(100) ordered AgTe0.5S0.5 surface (Cmc2_1), 4.4 Å thin film; hybrid DFT (HSE06); ionization energy: 5.5 eV
(11-20) GaB3N3P surface (P3m1), 4.3 Å thin film; DFT (r2SCAN); ionization energy: 5.2 eV
(100) TaNa2CsS4 surface (I-42m), 10.8 Å thin film; DFT-PBEsol; ionization energy: 5.9 eV
ordered MoSe0.5Te1.5 (C2/m), 2D slab, 2L; DFT (r2SCAN); ionization energy: 5.2 eV
(100) TiCdNa2O4 surface (I-4), 7.6 Å thin film; DFT-PBEsol; ionization energy: 5.8 eV
Ni2SeS3, sheet; DFT-PBEsol; ionization energy: 5.5 eV
(11-20) SrKSb surface (P6_3/mmc), 11.5 Å thin film; r2SCAN+SOC; ionization energy: 2.8 eV
InAl3P4 (Cm), (010) surface, 5.9 Å film; DFT (r2SCAN); ionization energy: 5.9 eV
(100) LaBaNO surface (Pca2_1), 3.7 Å thin film; DFT (r2SCAN); ionization energy: 2.1 eV
(100) Zn3Mg2SSe4 surface (Imm2), 8.0 Å thin film; HISS; ionization energy: 6.9 eV
(11-20) ordered Hg0.2Zn0.8Te surface (R3m), 8.7 Å thin film; hybrid DFT (HSE06); ionization energy: 5.7 eV
(100) SnZn2GeAs4 surface (I-4), 11.5 Å thin film; hybrid DFT (HSE06); ionization energy: 5.4 eV
(10-11) ilmenite-type MgGeO3 surface, 12.3 Å thin film; TASK; ionization energy: 6.1 eV
ZrMgN2, (001)-oriented film, ~11 Å slab cut parallel to the {11-20} planes of the hexagonal parent structure; hybrid DFT (HSE06); ionization energy: 4.2 eV
SC16 GaAs (Pa-3), (001) surface, 10.4 Å film; hybrid DFT (HSE06); ionization energy: 5.1 eV [experiment: GaAs (F-43m): ionisation energy 5.68 eV ((001) face, 4x6 reconstruction, work function plus Fermi level position)]
(11-20) Ge2HfTiO6 surface (R3m), 8.4 Å thin film; HISS; ionization energy: 5.0 eV
(11-20) Be2MgP2 surface (P-3m1), 10.9 Å thin film; BLYP; ionization energy: 4.5 eV
Ca2MnI6 (P-31m), sheet, 1 layer; DFT (LDA); ionization energy: 6.0 eV
ordered GaTe0.5Se0.5 (C2/m), 2D slab, 2L; PBEsol+D3(BJ); ionization energy: 5.0 eV
(001) MnCaF6 surface (Fm-3m), 12.1 Å thin film; hybrid DFT (HSE06); ionization energy: 10.5 eV
MoSSe (Pnnm), 2D slab, 2L; HSE06+D3; ionization energy: 5.8 eV
(001) Sn2HfGeO8 surface (Immm), 10.0 Å thin film; LAK; ionization energy: 7.2 eV
PtSSe (Pm), 2D slab, 1 layer thick; DFT-PBEsol; ionization energy: 5.9 eV
(100) ordered InP0.5As0.5 surface (Pca2_1), 7.3 Å thin film; DFT-PBEsol; ionization energy: 5.3 eV
(010) BiAgSrSe3 surface (P2_1/m), 6.3 Å thin film; DFT (LDA); ionization energy: 5.0 eV
(11-20) Na2RbCs3As2 surface (P3m1), 13.5 Å thin film; hybrid DFT (HSE06); ionization energy: 2.6 eV
Ca4FeO5 (I4/m), (110) surface, 10.4 Å film; PBEsol+U; ionization energy: 2.3 eV
(110) ZnCaTeO5 surface (C2/c), 10.1 Å thin film; HISS+SOC; ionization energy: 7.9 eV
(11-20) HgAs2 surface (P-3m1), 9.2 Å thin film; vdW-DF3-opt2; ionization energy: 4.9 eV
hexagonal CsVCl3 (P63/mmc), (11-20) surface, 7.2 Å film; HSEsol (remark: not the ground state); ionization energy: 4.6 eV
(010) ordered In0.5Ga0.5S surface (P2_1/m), 11.0 Å thin film; DFT-PBEsol; ionization energy: 4.9 eV
(100) Ag3PSe4 surface (Pmn2_1), 15.7 Å thin film; rVV10; ionization energy: 5.4 eV